Simulation summary

r2SCAN meta-GGA gives Ta$_3$Ni$_4$Si$_4$ [Immm, No. 71] a states at Fermi level with spin-orbit coupling of 0.74 per eV per atom and a cohesive energy with spin-orbit coupling of 6.00 eV/atom.
r2SCAN meta-GGA gives Sr$_4$HfO$_6$ [R-3c, No. 167] an electron effective mass of 1.90 electron masses.
r2SCAN+rVV10 gives C$_{20}$H$_{14}$Br$_2$O$_2$ [P-1, No. 2] an electron mass (at 11° from [1−1−1]) of 4.7 m_e, an electron mass (at 20° from [11−1]) of 9.4 m_e and an electron mass (at 27° from [101]) of 30 m_e.
r2SCAN meta-GGA predicts that orthorhombic intermetallic Ti6AlBi [Amm2] has a magnetic moment of 0.00 μB per atom.